Calculations on a Te-on-As substitution (Te_As) (site 1 of 3) in Ga5PAs3Sb in No. 160 (1 out of 12) with MACE-MPA-0 (machine-learned potential) yield a substitution energy of 0.29 eV.